Within HSE06 ΔSCF on r²SCAN+rVV10 geometries, a surface Hf atom (bonded to 4 O and 2 F, and to Cl of the adsorbate; 1.1 Å below the adsorbate-free surface's top heavy atom) beside intact adsorbed ZrCl4 on fluorinated monoclinic HfO2(001), with 7.6 bridging F per nm² (coverage 0.95 per nm²) (remark: its lab check passed, but had no case like this; one of several forms of this termination; the surface is metastable, as it has a lower form; its calibration, in a metal, may not carry over; less sure for a transition metal in a compound) is found to have an E$_B$(Hf 4f7/2) (adsorbate-free surface E$_{vac}$ = 0, calibrated to one experimental line) of 23.06 eV.
A Hf atom (in C8H21HfN2S; bonded to 2 N and S, and to 2 O of the surface) of the adsorbed product of the step O-Hf(NEt2)3* + H2S → O-Hf(NEt2)2(SH)* + HNEt2 (earlier: Hf(NEt2)4 binds at O-H and loses NEt2 as HNEt2) on α-cristobalite SiO$_2$(101) surface with 4.9 single silanol groups per nm² (coverage 0.61 × 10¹⁴ cm⁻²) was studied in HSE06 ΔSCF on r²SCAN+rVV10 geometries (remark: its lab check passed, but had no case like this; its calibration, in a metal, may not carry over; the product may have lower forms; less sure for a transition metal in a compound), where its E$_B$(Hf 4f7/2) (adsorbate-free surface E$_{vac}$ = 0, calibrated to one experimental line) equals 20.97 eV.